* zinc(II) nitrate (Zn(NO$_3$)$_2$) (No. 205): r²SCAN average on-site harmonic force constant for zinc 111 N/m, average on-site harmonic force constant for nitrogen 953 N/m, average on-site harmonic force constant for oxygen 399 N/m
* SrZn$_2$F$_6$ (No. 162): r²SCAN average on-site harmonic force constant for strontium 119 N/m, average on-site harmonic force constant for zinc 187 N/m, average on-site harmonic force constant for fluorine 97 N/m
* ordered Mg$_{0.5}$Hg$_{0.5}$Se (No. 31): r²SCAN+rVV10 average on-site harmonic force constant for magnesium 95 N/m, average on-site harmonic force constant for mercury 70 N/m, average on-site harmonic force constant for selenium 110 N/m
* Tm$_2$O$_2$(CN$_2$) (No. 164): r²SCAN average on-site harmonic force constant for thulium 265 N/m, average on-site harmonic force constant for carbon 877 N/m, average on-site harmonic force constant for oxygen 220 N/m, average on-site harmonic force constant for nitrogen 496 N/m
* C11b FeAl$_2$: r²SCAN average on-site harmonic force constant for iron 216 N/m, average on-site harmonic force constant for aluminum 171 N/m
* RbMnO4 (Pnma): r²SCAN average on-site harmonic force constant for rubidium 31 N/m, average on-site harmonic force constant for manganese 1142 N/m, average on-site harmonic force constant for oxygen 286 N/m
* K$_2$SiP$_2$ (No. 72): r²SCAN+rVV10 average on-site harmonic force constant for potassium 32 N/m, average on-site harmonic force constant for silicon 231 N/m, average on-site harmonic force constant for phosphorus 141 N/m
* CaCrP$_2$O$_7$ (No. 2): r²SCAN+U average on-site harmonic force constant for calcium 111 N/m, average on-site harmonic force constant for chromium 206 N/m, average on-site harmonic force constant for phosphorus 1025 N/m, average on-site harmonic force constant for oxygen 362 N/m
* dirubidium selenate (Rb$_2$SeO$_4$) (No. 62): r²SCAN average on-site harmonic force constant for rubidium 36 N/m, average on-site harmonic force constant for selenium 959 N/m, average on-site harmonic force constant for oxygen 245 N/m
* CaAs2O6 (P63/mcm): r²SCAN average on-site harmonic force constant for calcium 117 N/m, average on-site harmonic force constant for arsenic 611 N/m, average on-site harmonic force constant for oxygen 283 N/m
* Cd$_3$SeS$_2$ (No. 43): r²SCAN+rVV10 average on-site harmonic force constant for cadmium 95 N/m, average on-site harmonic force constant for selenium 123 N/m, average on-site harmonic force constant for sulfur 126 N/m
* NbNiP (No. 62): r²SCAN average on-site harmonic force constant for niobium 212 N/m, average on-site harmonic force constant for nickel 146 N/m, average on-site harmonic force constant for phosphorus 219 N/m
* MgV$_4$S$_8$ (No. 216): r²SCAN average on-site harmonic force constant for magnesium 136 N/m, average on-site harmonic force constant for vanadium 181 N/m, average on-site harmonic force constant for sulfur 144 N/m
* BaPdSe2 (Cmcm): r²SCAN+rVV10 average on-site harmonic force constant for barium 54 N/m, average on-site harmonic force constant for palladium 156 N/m, average on-site harmonic force constant for selenium 100 N/m
* In$_2$SnSiP$_4$ (No. 42): r²SCAN average on-site harmonic force constant for indium 119 N/m, average on-site harmonic force constant for tin 95 N/m, average on-site harmonic force constant for silicon 225 N/m, average on-site harmonic force constant for phosphorus 157 N/m
* SrPtWO$_6$ (No. 149): r²SCAN average on-site harmonic force constant for strontium 94 N/m, average on-site harmonic force constant for platinum 648 N/m, average on-site harmonic force constant for tungsten 547 N/m, average on-site harmonic force constant for oxygen 232 N/m